| crystal | case | method | remark | mean bond length ⟨r⟩ of the stretching bonds [Å] |
|---|---|---|---|---|
| (101) surface of α-cristobalite SiO2 with 4.9 Q³ silanols/nm² | band of the Si-O stretch of OH bonded to Si (mixed with the motion of the slab's own bonds; the highest in wavenumber of 3 such; one mode per cell) at the reacting site after the step O-H* + SiPh(OMe)3 → O-SiPh(OMe)2* + MeOH, in-plane cell area of 1.6 nm² | GGA-PBEsol | another conformer than in r2SCAN+rVV10; the product may have lower forms | 1.612 |